Calculated properties

Crystal, System, Functional, Work function [eV]
Y2PtIn, "(110) thin film, approximately 10 Å thick, indexed in the ordered unit cell, with Cd on the outermost In sites", rev-vdW-DF2, 3.5